First-principles data

Within DFT-HSE06, Mo3Ti [Fm-3m] is found to have a density of states N(E) averaged over approximately EF ± 0.2 eV of 0.725 states/eV per atom and a mean magnitude of the group velocity on the Fermi surface of 6.230 10⁵ m/s.

Within DFT-HSE06, RuTi2Zr2 [R-3m] (remark: without LO-TO splitting) is found to have a highest optical phonon frequency at Γ of 264 1/cm.

Hf3TiRh2 [P4mm] (-1.5% biaxial strain in the (001) plane) was studied in DFT-r2SCAN, where its cell length a equals 3.149 angstrom, its unit-cell parameter c equals 10.62 angstrom, its density equals 12.44 g/cc, its average distance from each atom to its closest neighbor equals 2.769 angstrom, its shortest bond length from Ti to its first coordination sphere equals 2.697 angstrom and its d_max from Ti to its first coordination shell equals 3.564 angstrom.

PH4Br [P4/nmm] ([100], [001] shear strain component = +1.5%) was studied in HSE06+BSE, where its 589 nm refractive index with excitonic contributions included equals 2.203.

Within DFT-r2SCAN, ZrHfWO6 [P312] is found to have an average volume per atom of 11.8 Å3/atom.

YLa3O [Pm-3m] (external pressure of 0.5 GPa) was studied in DFT-PBEsol, where its average volume per atom equals 26.2 Å3/atom.

Within MS0, ordered P2Se0.5S0.5 [P-1] (remark: doubtful: it includes the strain energy of another functional's geometry) is found to have an E_f of -0.01 eV/atom.

Within DFT (LDA), ordered Mg0.2Cd0.8Se [I-4m2] is found to have a harmonic average of the effective mass of holes over crystal directions of 0.196 mₑ.

Within HSEsol, RuPt2 [C2/m] is found to have a calculated band-gap energy of 0.00 eV.

ordered Ba0.5Ca0.5NbO3 [Fm-3m] (external pressure of 7.5 GPa) was studied in DFT-HSE06, where its min. optical phonon freq. at Γ (imag. as negative) equals -109.0 1/cm.

MgSrBa2S4 [Cmmm] was studied in mTASK, where its calculated Eg^dir equals 4.251 eV.

Within DFT-PBEsol, HgNa2Br3Cl [Cm] is found to have an electron effective mass m* of 0.32 mₑ.